{"formula": "bare Pt(111) versus amorphous SiO2 with 4.1 OH per nm²", "case": "initial uptake of (2,4-dimethylpentadienyl)(ethylcyclopentadienyl)ruthenium with no inhibitor, precursor at 10 Pa", "xc": "transition-state theory on r²SCAN+rVV10 (no better than guessing on published processes)", "remark": "this method missed its lab check on sticking probabilities; first steps on ideal surfaces, not a film's selectivity; one patch of a glass that a learned potential made; the slab has a lower form; this approach missed its lab check on selectivity; uptake on Pt(111) may be too high; uptake on SiO2 is rough", "log10 uptake rate on Pt(111) minus log10 uptake rate on SiO₂ at 250 °C": 7.1, "log10 uptake rate on Pt(111) minus log10 uptake rate on SiO₂ at 350 °C": 5.8}